- Hf4C3S in Cmmm, orthorhombic: mBEEF (remark: doubtful: it includes the strain energy of another functional's geometry) formation energy per atom -1.1 eV per atom
- Sr2InSi in Amm2: PET-OMAD-S (machine-learned potential) formation energy per atom -0.4 eV per atom